Computed values

formula, case, method, remark, transition level above valence band of amorphous Si3N4 (+2/+1) [eV], transition level above valence band of amorphous Si3N4 (+2/0) [eV]
"V_O near the interface of SiO2 and Si3N4, with SiO2 on top", "layer: amorphous Si3N4, distance from interface 1: 0.2 Å, bonded atoms: 2 Si", TASK, one site in one model; one charge is only metastable; the glass itself may hold the carrier; the defect moves or rebonds away from this site; not converged with the cell's size; the same calculation in HSE06 missed its lab check, -0.16, -0.64